First-principles data

compound; space group; system; method; remark; result
Cl_O defect in amorphous InGaZnO₄ with a low mass density of 5.53 g cm⁻³; -; nearest neighbors of the original O atom: Ga (1.86 Å), Zn (1.94 Å), In (2.32 Å), In (2.40 Å); HISS; "a learned potential made the glass; not checked against measurements; one site in one model; includes a lasting rearrangement of the glass; a lower form of another sort isn't counted"; Fermi level, counted upwards from the conduction band minimum, at which the ion takes two electrons and parts into a neutral O vacancy and a distant ion (charge +1) -0.06 eV
Al; Fm3̄m; randomly distributed substitutional Rh on Al sites, mean over directions with stationary atoms, 12.0 defects for every 100 sites of the host lattice; PBEsol + Kubo-Greenwood; -; "electrical resistivity in the T → 0 limit 45.3 μΩ·cm; specific residual resistivity of the defects ρ_0/c 3.8 μΩ cm per % of sites"